Calculated properties

HfZr5N6 [C2/m] by r2SCAN, with independent particles => film k at 365 nm 0.61, film n at 365 nm 0.90
CuPt-ordered GaAlAs2 by r2SCAN+rVV10 with the gap of HSE06, with independent particles => film k at 365 nm 1.00, film n at 365 nm 4.02